r²SCAN-D4//ωB97X-D3(BJ) gives the gas-phase dissociative electron attachment e⁻ + TiCl2(OEt) → TiCl(OEt) + Cl⁻ (remark: not checked against measurements) a 0 K thermochemical threshold energy of 1.32 eV.

B2GP-PLYP-D3(BJ)//ωB97X-D3(BJ) gives the gas-phase ion-pair formation e⁻ + C3H8 → iPr⁺ + H⁻ + e⁻ (parent molecule: propane) (remark: not checked against measurements) a 0 K thermochemical threshold energy of 10.88 eV.

r²SCAN-D4//ωB97X-D3(BJ) gives the gas-phase dissociative ionization e⁻ + SnH3(vinyl) → SnH3⁺ + C2H3 + 2 e⁻ (remark: not checked against measurements) a 0 K thermochemical threshold energy of 10.68 eV.

r²SCAN-D4//ωB97X-D3(BJ) predicts that the gas-phase dissociative ionization e⁻ + GeF4(NH3) → GeF3(NH3) + F⁺ + 2 e⁻ (remark: not checked against measurements) has a 0 K thermochemical threshold energy of 22.78 eV.

CCSD(T)//ωB97X-D3(BJ) gives the gas-phase ion-pair formation e⁻ + BMeI2 → BI2⁺ + CH3⁻ + e⁻ (remark: not checked against measurements) a 0 K thermochemical threshold energy of 11.04 eV.

CCSD(T)//ωB97X-D3(BJ) predicts that the gas-phase dissociative ionization e⁻ + HNMe2 → CH2NHMe⁺ + H + 2 e⁻ (parent molecule: dimethylamine) has a 0 K thermochemical threshold energy of 9.69 eV.

r²SCAN-D4//ωB97X-D3(BJ) predicts that the gas-phase dissociative ionization e⁻ + LaCl2(NHMe) → LaCl2⁺ + NHMe + 2 e⁻ (remark: not checked against measurements) has a 0 K thermochemical threshold energy of 9.62 eV.

r²SCAN-D4//ωB97X-D3(BJ) gives the gas-phase ion-pair formation e⁻ + HfF4(py) → HfF3(py)⁺ + F⁻ + e⁻ (py: pyridine) (remark: not checked against measurements) a 0 K thermochemical threshold energy of 8.90 eV.

r²SCAN-D4//ωB97X-D3(BJ) predicts that the gas-phase dissociative electron attachment e⁻ + WO2(OMe) → WO(OMe)⁻ + O (remark: not checked against measurements; a ground state's spin is unsure) has a 0 K thermochemical threshold energy of 6.37 eV.

PBE0-D3(BJ)//ωB97X-D3(BJ) gives dissociative electron attachment to gas-phase SnH2Br2 yielding SnH2Br⁻ + Br (remark: not checked against measurements) a 0 K thermochemical threshold energy of 0.76 eV.

ωB97M-V//ωB97X-D3(BJ) gives the gas-phase dissociative ionization e⁻ + IrO2Br2 → IrO2Br + Br⁺ + 2 e⁻ (remark: not checked against measurements) a 0 K thermochemical threshold energy of 12.51 eV.

PBE0-D3(BJ)//ωB97X-D3(BJ) gives the gas-phase dissociative electron attachment e⁻ + ZrF4(PMe3) → ZrF4⁻ + PMe3 (remark: not checked against measurements) a 0 K thermochemical threshold energy of 0.33 eV.

B2GP-PLYP-D3(BJ)//ωB97X-D3(BJ) gives the gas-phase dipolar dissociation e⁻ + Mo(C4H6)(CO) → Mo(C4H6)⁻ + CO⁺ + e⁻ (ligand: butadiene) (remark: not checked against measurements; a ground state's spin is unsure) a 0 K thermochemical threshold energy of 15.96 eV.

PBE0-D3(BJ)//ωB97X-D3(BJ) predicts that the gas-phase dissociative electron attachment e⁻ + HMe-amd → Me-amd⁻ + H (parent molecule: N,N'-dimethylacetamidine) (remark: not checked against measurements) has a 0 K thermochemical threshold energy of 2.32 eV.

B2GP-PLYP-D3(BJ)//ωB97X-D3(BJ) predicts that dissociative electron attachment to gas-phase LaCl2Br yielding Cl⁻ and LaClBr (remark: not checked against measurements) has a 0 K thermochemical threshold energy of 1.72 eV.

r²SCAN-D4//ωB97X-D3(BJ) gives the process e⁻ + Pt(CO)2 → Pt(CO)⁻ + CO (DEA, gas phase) (remark: not checked against measurements) a 0 K thermochemical threshold energy of 1.02 eV.

CCSD(T)//ωB97X-D3(BJ) predicts that dissociative electron attachment to gas-phase SiFCl2I yielding SiFClI⁻ + Cl (remark: not checked against measurements) has a 0 K thermochemical threshold energy of 1.69 eV.

r²SCAN-D4//ωB97X-D3(BJ) gives the gas-phase dipolar dissociation e⁻ + Mo(C4H6)(CO)4 → Mo(C4H6)(CO)3⁻ + CO⁺ + e⁻ (ligand: butadiene) (remark: not checked against measurements) a 0 K thermochemical threshold energy of 13.47 eV.

ωB97M-V//ωB97X-D3(BJ) predicts that the gas-phase dissociative ionization e⁻ + ZnMe(OiPr) → ZnMe⁺ + OiPr + 2 e⁻ (remark: not checked against measurements) has a 0 K thermochemical threshold energy of 11.05 eV.

r²SCAN-D4//ωB97X-D3(BJ) gives the gas-phase dissociative electron attachment e⁻ + Ru(EtCp)Et(CO) → Ru(EtCp)Et⁻ + CO (remark: not checked against measurements) a 0 K thermochemical threshold energy of 2.07 eV.

B2GP-PLYP-D3(BJ)//ωB97X-D3(BJ) predicts that the gas-phase ion-pair formation e⁻ + PtCp(OH) → Pt(OH)⁻ + Cp⁺ + e⁻ (remark: not checked against measurements) has a 0 K thermochemical threshold energy of 10.01 eV.

ωB97M-V//ωB97X-D3(BJ) predicts that the gas-phase dissociative ionization e⁻ + OsO2Cl → OsOCl⁺ + O + 2 e⁻ (remark: not checked against measurements; a ground state's spin is unsure) has a 0 K thermochemical threshold energy of 15.15 eV.

ωB97M-V//ωB97X-D3(BJ) predicts that the AsH + H⁺ + 2e⁻ channel in the electron ionization of gas-phase AsH2 (remark: not checked against measurements) has a 0 K thermochemical threshold energy of 16.39 eV.

CCSD(T)//ωB97X-D3(BJ) gives the CH3CFCF3 + F⁺ + 2e⁻ channel in the electron ionization of gas-phase CF3CF2CH3 (parent molecule: 1,1,1,2,2-pentafluoropropane) a 0 K thermochemical threshold energy of 22.43 eV.